Simulation summary

We ran DFT (LDA) on tetragonal Be1 Cu2 I4 (I-42m) and found that its formation energy is -0.6 eV/atom.
When Cd2STe (R3m) (R3m order with 38% unlike pairs) is calculated with DFT-HSE06, the formation energy is -0.6 eV/atom.
When tetragonal Al1 Cd1 Rh4 Sc2 (P4/mmm) is calculated with vdW-DF3-opt1, the formation energy is -0.9 eV/atom.
We ran MACE-MPA-0 (machine-learned potential) on tetragonal Cr1 Hf4 N4 (I4/m) and found that its formation energy is -1.4 eV/atom.
We ran DFT-PBEsol on monoclinic K1 Se2 Ti1 (C2/c) and found that its formation energy is -1.1 eV/atom.
We ran MACE-MPA-0 (machine-learned potential) on CaTiGe2O7 (C2) and found that its formation energy is -2.5 eV/atom.
When monoclinic Cu2 S5 Y2 Zn1 (Cm) is calculated with SG4 (remark: doubtful: it includes the strain energy of another functional's geometry), the formation energy is -1.1 eV/atom.
When cubic Ca3 Ir1 O6 (Fm-3m) is calculated with TPSS (remark: doubtful: it includes the strain energy of another functional's geometry), the formation energy is -2.0 eV/atom.
When C3H9Br2IS (C2/c) is calculated with DFT-r2SCAN, the formation energy is -0.3 eV/atom.
We ran DFT-r2SCAN on tetragonal Ge1 Pu3 (P4mm) and found that its formation energy is -0.6 eV/atom.
When orthorhombic Mg1 O1 Sc3 (Cmmm) is calculated with revTPSS (remark: doubtful: it includes the strain energy of another functional's geometry), the formation energy is -1.3 eV/atom.
We ran AM05 on PbZn4Se5 (I-4m2) (remark: doubtful: it includes the strain energy of another functional's geometry) and found that its formation energy is -0.6 eV/atom.
We ran MACE-MPA-0+D3(BJ) (machine-learned potential) on monoclinic Ir1 O8 S1 Se1 (Cm) and found that its formation energy is -0.9 eV/atom.
When Mg3Cd2ZnTe6 (P-4m2) is calculated with DFT-HSE06, the formation energy is -0.8 eV/atom.
We ran DFT-PBEsol on rhombohedral Au1 H2 Li1 (R-3m) and found that its formation energy is -0.3 eV/atom.
When orthorhombic Al1 Ca2 Ga1 N2 (Ima2) is calculated with PET-MAD-S 1.6 (machine-learned potential), the formation energy is -0.9 eV/atom.
We ran DFT-PBEsol on rhombohedral Al1 Cu1 F6 (R-3) and found that its formation energy is -2.4 eV/atom.
We ran MACE-MPA-0 (machine-learned potential) on orthorhombic Co1 Fe1 Ni14 (Amm2) and found that its formation energy is 0.0 eV/atom.
When monoclinic Hg4 Pb1 S3 Se2 (C2/m) is calculated with PET-OMAD-S (machine-learned potential), the formation energy is -0.2 eV/atom.
When orthorhombic Cu1 Pt5 (Amm2) is calculated with TPSS (remark: doubtful: it includes the strain energy of another functional's geometry), the formation energy is 0.0 eV/atom.
When trigonal Au1 Pd5 Sn6 (P-3m1) is calculated with DFT (LDA), the formation energy is -0.5 eV/atom.
When rhombohedral Ni7 W6 (R-3m) is calculated with WC (remark: doubtful: it includes the strain energy of another functional's geometry), the formation energy is 0.0 eV/atom.
When orthorhombic Fe8 Mn1 Pd3 (Pmmm) is calculated with DFT (LDA) (remark: doubtful: it includes the strain energy of another functional's geometry), the formation energy is 0.2 eV/atom.
We ran DFT-PBEsol on cubic F6 Hg1 Rb2 Zn1 (Fm-3m) and found that its formation energy is -2.3 eV/atom.